{"formula": "Mg3O4Zn", "sg": "Pm-3m, #221", "xc": "HSE06", "a-axis lattice thermal conductivity at 300 K (BTE, HSE06) [W/m-K]": 22.13, "phononic thermal conductivity κph parallel to the crystallographic b axis at 300 K from the BTE at the HSE06 level [W/m-K]": 22.13, "lattice thermal conductivity along the c axis at 300 K (BTE, HSE06) [W/m-K]": 22.13, "phonon mean-free-path at a normalised accumulated thermal conductivity of 0.5 at 300 K (Peierls–Boltzmann equation, HSE06) [nm]": 141.6, "κL,avg (300 K, isotopically pure, BTE, HSE06) [W/m-K]": 22.90, "4-phonon scattering normalised by total scattering for heat-transporting modes at 300 K (phonon Boltzmann equation, HSE06 hybrid DFT) [%]": 8.3}
{"formula": "Al5Co", "sg": "I4/mcm, #140", "xc": "linear response in r2SCAN", "electron-phonon coupling strength": 0.27}
{"formula": "AsCuO4Pb", "sg": "P2/c, #13", "case": "temperature: 300", "xc": "r2SCAN+U+rVV10", "lattice thermal conductivity along the most conductive direction at 300 K (BTE, r2SCAN+U) [W/m-K]": 2.36, "directionally averaged isotopically pure lattice thermal conductivity κ_lat at 300 K from the Boltzmann transport equation with r²SCAN+U [W/m-K]": 1.87, "relative weight of four-phonon processes in the scattering of heat-conducting phonons at 300 K (r2SCAN+U Boltzmann transport) [%]": 26.3, "thermal-conductivity-weighted median phonon mean free path Λ50 at 300 K (Boltzmann transport, r2SCAN with Hubbard U) [nm]": 17.9, "r2SCAN+U phonon thermal conductivity in the a direction at 300 K from Boltzmann transport theory [W/m-K]": 1.71, "lattice thermal conductivity along the b axis at 300 K (BTE, r2SCAN+U) [W/m-K]": 1.54}
{"formula": "Cd4STe3", "sg": "Pmm2, #25", "xc": "strained cells' levels (r2SCAN, without spin-orbit coupling)", "conduction-band deformation potential [eV]": 4.2}
{"formula": "orthorhombic GeN2Zn", "case": "temperature: 300, mass of: Ge, mass: 28.1", "xc": "Boltzmann equation in the hybrid HSE06, with Ge's mass set to 28.1", "relative coherence contribution to the lattice thermal conductivity at 300 K (BTE, HSE06, mass of one element modified) [%]": 0.35, "proportion of heat-carrying phonon scattering due to 4-phonon interactions at 300 K (Peierls-Boltzmann equation, HSE06 hybrid functional, one element assigned a different mass) [%]": 3.4, "median mean free path for heat conduction at 300 K from the phonon Boltzmann equation with HSE06 and a modified mass for one element [nm]": 733.9, "κ_lat(300 K) along the a axis from the BTE with HSE06 force constants and mass substitution on one element [W/m-K]": 50.00, "BTE-calculated LTC along the b axis at 300 K using the HSE06 hybrid functional with one element assigned a different mass [W/m-K]": 50.44, "lattice thermal conductivity along the c axis at 300 K (BTE, HSE06) with the atomic mass of one element altered [W/m-K]": 56.14}
{"formula": "Bi4Se3Te3", "sg": "R3m, #160", "xc": "perturbation theory (r2SCAN)", "high-frequency dielectric constant ε∞ used in the AMSET calculation": 18.5}
{"formula": "Ge3NbTi4(10-10) slab", "sg": "P-31m, #162", "xc": "r2SCAN", "surface formation energy [J/m²]": 2.1}
{"formula": "AgAlCd2Te4(102) slab", "sg": "I-42m, #121", "xc": "r2SCAN", "surface formation energy [J/m²]": 0.3}
{"formula": "KTbSe4", "sg": "P4/nbm", "xc": "HSE06", "remark": "4f levels left out", "calculated direct gap Eg^dir [eV]": 2.20}
{"formula": "InMg3N(111) slab", "sg": "Pm-3m, #221", "xc": "r2SCAN", "work function [eV]": 4.1}
{"formula": "CN3Th4", "sg": "I4/mmm, #139", "xc": "r2SCAN", "bulk modulus B0 [GPa]": 177}
{"formula": "MgMo2O4(211) slab", "sg": "Fd-3m, #227", "xc": "r2SCAN+U", "remark": "may be polar", "surface formation energy [J/m²]": 1.8}
{"formula": "LaOSe", "sg": "Cmce", "xc": "r2SCAN with independent particles and HSE06's gap, where absorption reaches 1 per μm", "remark": "by direct transitions alone, 0.98 eV above the indirect gap", "absorption onset (α = 1 μm⁻¹) [eV]": 2.38}
{"formula": "skutterudite Ge3Ir2Se3", "xc": "r2SCAN+rVV10", "remark": "without LO-TO splitting", "highest optical phonon frequency at Γ [cm^-1]": 315}
{"formula": "Tl2BaO2", "sg": "R-3m", "xc": "r2SCAN", "volumetric mass density [g/cm³]": 8.32, "E_hull (compound itself excluded from the hull) [meV per atom]": 17, "cohesive energy [eV per atom]": 3.89}
{"formula": "Ho3O7Os", "sg": "C2221, #20", "xc": "HSE06", "phonon mean-free-path at a normalised accumulated thermal conductivity of 0.5 at 300 K (Peierls–Boltzmann equation, HSE06) [nm]": 27.9, "4-phonon scattering normalised by total scattering for heat-transporting modes at 300 K (phonon Boltzmann equation, HSE06 hybrid DFT) [%]": 22.6}